[v2-sregTM] MgScAu2 (P6_3/mmc): theoretical E_g = 0.0 eV
[PET-OMAD-S (machine-learned potential)] In7Pb2 (P-31m): formation energy per atom = 0.0 eV atom⁻¹
[vdW-DF3-opt1] HfZr2S3Te3 (Cm): V/N = 26 A^3/atom
[LDA] La3ScS (Pm-3m): V/N = 32 A^3/atom
[GGA-PBEsol] CsKLi4AsP (Pmm2), on the lattice of CsRbLi4AsP: theoretical E_g = 0.6 eV
[CAM-B3LYP+SOC] In2Ga2AlAs5 (R3m): theoretical E_g = 2.8 eV
[GGA-PBEsol] Ni8Sn (I4/mmm): theoretical E_g = 0.0 eV
[r²SCAN+D3(BJ)-ATM] Al5NPAs3 (Cm): directionally averaged hole effective mass (harmonic mean) = 0.429 mₑ